Computed values

Within DFT (r2SCAN), WNbGe2Si2 (No. 8) is found to have an electronic density of states near the Fermi level (within about 0.2 eV) of 0.255 states/eV per atom, a directionally averaged bare plasma frequency of 4.188 eV and a direction-averaged ρλ of 18.19 10⁻¹⁶ Ω m².

Within DFT (PBEsol), rhombohedral Bi (R-3m) (-1.5% uniaxial strain along [1-100]) is found to have a calculated energy band gap of 0.0 eV. In the lab, unstrained Bi (R-3m) shows a smallest direct gap of 0.01 eV (semimetal, gap at L point, approximate).